Simulation summary

Crystal & Case & Theory & Remark & Result \\
\hline
OH-terminated amorphous TiO$_2$ (4.1 OH nm⁻²) & reaction C4H12NOSi* + H2 → C4H13NOSi + H* at a full inhibitor layer of bis(dimethylamino)dimethylsilane (bound by SiMe2(NMe2)2 + H* → SiC4H12N* + C2H7N; 2.0 per nm²), 1.46 nm² cell & optB88-vdW//r2SCAN+rVV10 & r2SCAN+rVV10 missed its lab check on layers' densities and losses; one patch of a glass that a learned potential made & reaction barrier from the adsorbed state 1.82 eV; saddle-point energy relative to the isolated reactants 1.73 eV; adsorbed-product state energy with respect to the isolated reactants 1.58 eV; ΔE$_{rxn}$ (separated reactants → separated products) 2.75 eV; desorption energy of the gaseous by-product 1.17 eV \\
stepped Si(001)-(2×1) with rebonded SB steps, H-terminated except at the reaction site & reaction GeH4(g) → GeH3* + H* (dissociative adsorption) at the two atoms of the upper terrace's last dimer (bare Si and bare Si), 4.73 nm² cell & r2SCAN+rVV10 & this method missed its lab check on barriers & energy barrier measured from the adsorbed state 0.24 eV; energy of the transition state above the separated reactants 0.04 eV; energy barrier of the reverse step 2.42 eV; maximum uphill energy along the reaction pathway, from any state to any later one 0.24 eV \\
SiO$_2$ (amorphous, Si-CH$_3$ coverage 4.1 nm⁻²) & etch step (*O)3Si(CH3) + HCl(g) → (*O)3SiCl + CH4(g) (HCl replacing CH3), at the Si that starts bonded to O at 1.61, O at 1.64, O at 1.66 and C at 1.84 Å, whose 1.84 Å bond breaks, 1.45 nm² cell & r2SCAN+rVV10 & this method missed its lab check on barriers; may include the release of crowding strain; one patch of a glass that a learned potential made; one site of one small amorphous model & activation energy E$_a$ with respect to the adsorbed reactant state 2.16 eV; ΔE$_{TS}$ vs. isolated reactants 1.79 eV; ΔE‡_rev (adsorbed products → TS) 3.01 eV \\
clean TiN (100) facet & reaction Mo(NtBu)2(NMe2)2 → Mo(NtBu)2(NMe2)* + NMe2* (Mo(NtBu)2(NMe2)2 = bis(tert-butylimido)bis(dimethylamido)molybdenum) at a full inhibitor layer of butanal (bound by butanal → C4H7O* + ½ H2; 5.6 per nm²), 1.78 nm² cell & r2SCAN+rVV10 & not checked against measurements; from a constrained structure, not a true saddle; its electronic state is in doubt; the inhibitors move aside, over an unknown barrier & reaction barrier from the adsorbed state 4.49 eV \\
pristine Ru(0001) & reaction C5H14NSi* + NH3 → SiMe3(NMe2) + NH2* at a full inhibitor layer of (dimethylamino)trimethylsilane (bound by SiMe3(NMe2) → SiC5H14N* + ½ H2; 1.9 per nm²), 1.57 nm² cell & RPBE//r2SCAN+rVV10 & r2SCAN+rVV10 missed its lab check on layers' densities and losses & reaction barrier from the adsorbed state 1.49 eV; saddle-point energy relative to the isolated reactants 1.55 eV; adsorbed-product state energy with respect to the isolated reactants -0.02 eV; ΔE$_{rxn}$ (separated reactants → separated products) -1.12 eV; desorption energy of the gaseous by-product -1.10 eV \\
(100) surface of Si$_{0.5}$Ge$_{0.5}$ whose dimers each carry OH on silicon and H on germanium, on alternate sides of the row & etch step (*Ge)(*GeH)(*Si)Si(OH) + H2O(g) → (*GeH)(*Si)Si(OH)2 + *GeH (H2O breaking the Si-Ge back bond), at the Si that starts bonded to O at 1.66, Si at 2.36, Ge at 2.39 and Ge at 2.47 Å, whose 2.39 Å bond breaks, 1.22 nm² cell & rev-vdW-DF2//r2SCAN+rVV10 & r2SCAN+rVV10 missed its lab check on barriers; one random arrangement of the alloy & activation energy E$_a$ with respect to the adsorbed reactant state 1.48 eV; ΔE$_{TS}$ vs. isolated reactants 0.82 eV; E$_a$ (reverse) 1.03 eV \\
otherwise H-covered Si0.75Ge0.25(001)-2×1 & reaction Cl* + H* → HCl(g) (recombinative desorption) at neighbouring atoms of two dimers in one row (Si-Cl and Si-H), 2.41 nm² cell & RPBE//r2SCAN+rVV10 & r2SCAN+rVV10 missed its lab check on barriers; a lower path may exist; one random arrangement of the alloy; the saddle may be that of another motion & energy barrier 2.90 eV; ΔE‡_rev (adsorbed products) 0.02 eV; overall energy barrier including desorption (largest rise from any state to a later one) 2.90 eV \\
H-covered Ge(110) surface, apart from the reacting sites & reaction SiH2Cl2(g) → SiH2Cl* + Cl* (dissociative adsorption) at two bonded surface atoms (bare Ge and bare Ge), 1.36 nm² cell & r2SCAN+rVV10 & this method missed its lab check on barriers & energy barrier measured from the adsorbed state 0.41 eV; energy of the transition state above the separated reactants 0.05 eV; energy barrier of the reverse step 1.63 eV; maximum uphill energy along the reaction pathway, from any state to any later one 0.41 eV \\
β-Si$_3$N$_4$(0001) terminated with 6.0 NH$_2$ and 6.0 NH groups per nm² & reaction N-InMe2* + NH3 → N-InMe(NH2)* + CH4 (co-reactant's ligand exchange; following N-H* + InMe3 → N-InMe2* + CH4; the grafted In is bonded to one N and two NH2 of the surface), 1.50 nm² cell & rev-vdW-DF2//r2SCAN+rVV10 & r2SCAN+rVV10 missed its lab check on barriers & energy barrier measured from the adsorbed state 1.31 eV; energy of the transition state above the separated reactants 0.93 eV; ΔE‡_rev (adsorbed products) 1.62 eV \\
amorphous organosilica (SiCOH) with a quarter of its siloxane linkages replaced by Si-CH$_2$-Si (represented by Si$_{32}$C$_{16}$O$_{48}$H$_{32}$) & reaction Si-C + H2O → Si-OH + H-C of one molecule with one Si-C bond, at the bond with the lowest transition state found & r2SCAN on r2SCAN+rVV10 geometries & barely checked against measurements; the glass is a bond-switching model; probably about 0.2 eV too low, to judge by coupled cluster on molecules & activation energy relative to the molecule's lowest-energy state next to the bond 2.02 eV \\
bare amorphous InGaZnO$_4$ surface & etch step (*Cl)(*O)2ZnCl → the surface without it + ZnCl2(g) (ZnCl2 leaving; once the site has reacted with 2 HCl), 1.16 nm² cell & r2SCAN+rVV10 & not checked against measurements; one patch of a glass that a learned potential made; the products lie above the transition state; the saddle covers only part of the step & reaction barrier 0.02 eV \\
hydroxylated monoclinic HfO$_2$($\bar{1}$11) with 2.3 terminal and 2.3 bridging OH/nm² & reaction O-H* + Ru(EtCp)2 → O-Ru(EtCp)* + EtCpH (first ligand exchange), 1.31 nm² cell & r2SCAN+rVV10 & this method missed its lab check on barriers; the reference surface relaxed to a lower form & energy barrier measured from the adsorbed state 1.98 eV; energy of the transition state above the separated reactants 0.90 eV; ΔE‡_rev (adsorbed products) 0.39 eV; overall energy barrier including desorption (largest rise from any state to a later one) 2.99 eV \\